{"formula": "GaBAl3N5", "sg": "Cm", "xc": "DFT-r2SCAN", "remark": "doubtful: the cell and its end members may not have kept one structure", "mixing energy relative to Ga2Al3N5 and B2Al3N5 in the Imm2 structure [meV per atom]": 36.85}